DFT results

Calculations on orthorhombic GeTe with HSEsol yield a theoretical energy gap of 0.48 eV. In the lab, GeTe (amorphous) shows an optical gap of 0.52 eV (298 K, photon energy where absorption coefficient is 100 cm-1).
Calculations on 9R-BaGeO3 (R-3m) with r2SCAN yield an average volume per atom of 13.1 A^3/atom.
With r2SCAN, we obtain for Pb$_{2}$ReTcO$_{6}$ (Fm$\bar{3}$m) a theoretical E$_{g}$^dir of 0.63 eV.
Calculations on FeB$_{2}$O$_{4}$ (C2) (element: Fe) with PBEsol+U+V (U and V by linear response) yield a maximum local magnetic moment (PBEsol+U+V) of 3.37 μ_B.
Calculations on NaAuSe (I4/m) with r2SCAN yield a formation enthalpy of -0.69 eV per atom.
Calculations on BaIr$_{2}$Ge$_{2}$ (I4/mmm) with PBE yield an average volume per atom of 21.5 A^3/atom.
With r2SCAN, we obtain for LiTi$_{2}$Se$_{3}$ (R$\bar{3}$m) a formation enthalpy of -1.32 eV per atom.
Calculations on cotunnite-type ZrO$_{2}$ with r2SCAN yield a crystal density of 6.74 g/cm³, a signed distance to the hull of all other phases (positive above) of 89 meV atom⁻¹ and a cohesion energy of 7.44 eV per atom. Experimentally, ZrO2 (monoclinic, P21/c) has a density of 5.7 g/cm³ (given as specific gravity). Experimentally, ZrO2 (phase not stated) has a cohesive energy of 7.6 eV per atom.
Calculations on CsFeCrO$_{4}$ (P6$_{3}$) with r2SCAN yield a crystal density of 3.98 g/cm³, a signed distance to the hull of all other phases (positive above) of 78 meV atom⁻¹ and a cohesion energy of 4.85 eV per atom.
With r2SCAN, we obtain for MgB$_{2}$C$_{2}$ (Imm2) a crystal density of 2.47 g/cm³, a signed distance to the hull of all other phases (positive above) of 53 meV atom⁻¹, a cohesion energy of 6.04 eV per atom and a D(E$_{F}$) of 0.01 per eV per atom.
With r²SCAN+U, we obtain for CoF$_{3}$ (C2/c) a crystal density of 4.01 g/cm³. Measurements on CoF3 (hexagonal, R-3c) find a density of 3.88 g/cm³.
Calculations on NiSBr (Pmmn) with r²SCAN+rVV10 yield a formation enthalpy of -0.44 eV per atom.
Calculations on CsTcO(OH)F2 (P21/m) with r2SCAN yield a maximum on-site magnetic moment of 1.23 μ_B and a J$_{s}$ of 0.00 T.
Calculations on TiTaCo$_{6}$ (Amm2) with r2SCAN yield a crystal density of 10.09 g/cm³, a cohesion energy of 5.22 eV per atom and a D(E$_{F}$) of 0.505 per eV per atom.
With r²SCAN+rVV10, we obtain for Li$_{2}$GeC$_{3}$Br$_{4}$ (P$\bar{3}$m1) a crystal density of 3.36 g/cm³, a signed distance to the hull of all other phases (positive above) of 40 meV atom⁻¹, a cohesion energy of 4.46 eV per atom and a D(E$_{F}$) of 0.01 per eV per atom.
With r2SCAN, we obtain for CsAu (P2$_{1}$3) a crystal density of 6.71 g/cm³, a signed distance to the hull of all other phases (positive above) of 79 meV atom⁻¹ and a cohesion energy of 2.34 eV per atom. Experiment gives CsAu (CsCl type, Pm-3m) a density of 7.065 g/cm³.